{"formula": "rhombohedral Mo₃Sb₂", "sg": "R3̄m", "xc": "PET-OMAD-S (machine-learned potential)", "V/N [Å³/atom]": 19.0}